Calculated properties

Within HSE06, Ag2PdPt3S8 (No. 10) is found to have a calculated minimum vertical gap between the valence and conduction bands of 1.05 eV, a bandgap calculated with spin–orbit coupling (SOC) of 0.76 eV and a calculated smallest direct gap including spin–orbit coupling (SOC) of 0.99 eV.
Within GW (G0W0 from r²SCAN), cubic SrF2 is found to have a calculated minimum vertical gap between the valence and conduction bands of 11.20 eV, a quasiparticle renormalization factor Z at the VBM of 0.81, a quasiparticle weight at the conduction band minimum of 0.90, a bandgap calculated with spin–orbit coupling (SOC) of 11.09 eV and a calculated smallest direct gap including spin–orbit coupling (SOC) of 11.17 eV.
Sn5F12 (No. 14) was studied in HSE06, where its calculated minimum vertical gap between the valence and conduction bands equals 4.65 eV, its bandgap calculated with spin–orbit coupling (SOC) equals 4.58 eV and its calculated smallest direct gap including spin–orbit coupling (SOC) equals 4.64 eV.
Li2PtS2 (No. 71) was studied in HSE06, where its calculated minimum vertical gap between the valence and conduction bands equals 2.31 eV, its bandgap calculated with spin–orbit coupling (SOC) equals 1.71 eV and its calculated smallest direct gap including spin–orbit coupling (SOC) equals 2.34 eV.
Within HSE06, CoTaSe2 (P21/c) is found to have a calculated minimum vertical gap between the valence and conduction bands of 0.25 eV.
MoSeBr (No. 216) was studied in HSE06, where its calculated minimum vertical gap between the valence and conduction bands equals 1.69 eV and its bandgap calculated with spin–orbit coupling (SOC) equals 1.62 eV.
Within HSE06, C12H14O4S (No. 4) is found to have a calculated minimum vertical gap between the valence and conduction bands of 4.82 eV and a bandgap calculated with spin–orbit coupling (SOC) of 4.76 eV.
Within HSE06, FrPtTeO6 (No. 149) is found to have a calculated minimum vertical gap between the valence and conduction bands of 1.17 eV.
Within HSE06, SrPb2(BO3)2 (P-3) is found to have a calculated minimum vertical gap between the valence and conduction bands of 4.52 eV, a bandgap calculated with spin–orbit coupling (SOC) of 4.31 eV and a calculated smallest direct gap including spin–orbit coupling (SOC) of 4.47 eV.
Y(NO3)3 (No. 14) was studied in HSE06, where its calculated minimum vertical gap between the valence and conduction bands equals 5.36 eV and its bandgap calculated with spin–orbit coupling (SOC) equals 5.36 eV.
ZnMn2O4 (No. 70) was studied in HSE06, where its calculated minimum vertical gap between the valence and conduction bands equals 3.02 eV. Experiment gives ZnMn2O4 (spinel, I41/amd) a band gap of 1.7 eV (p-type).
RbAgPuSe3 (No. 63) was studied in HSE06, where its calculated minimum vertical gap between the valence and conduction bands equals 1.16 eV.